At the r²SCAN with HSE06 band edges level, N on O's site in HfZrO4 in P-1 (site 2i at 0.43 0.17 0.34) (remark: further charges may be stable) shows a number of unpaired spins in charge state +3 of 0.00, a number of unpaired spins in charge state +2 of 1, a number of unpaired spins in charge state +1 of 0.00, a number of unpaired spins in charge state 0 of 1 and a number of unpaired spins in charge state -1 of 0.00.

According to r²SCAN with HSE06 band edges, aluminum substituting for tin in cubic SnS2 in Fd-3m has a number of unpaired spins in charge state +1 of 0.00, a number of unpaired spins in charge state 0 of 1 and a number of unpaired spins in charge state -1 of 0.00.

At the r²SCAN+rVV10 with HSE06 band edges level, S vacancy in GeS2 in P42/nmc shows a number of unpaired spins in charge state 0 of 0.00 and a number of unpaired spins in charge state -1 of 1.

At the r²SCAN with HSE06 band edges level, a fluorine vacancy in orthorhombic La2NBr2F in Ibam shows a number of unpaired spins in charge state +1 of 0.00, a number of unpaired spins in charge state 0 of 1 and a number of unpaired spins in charge state -1 of 0.00.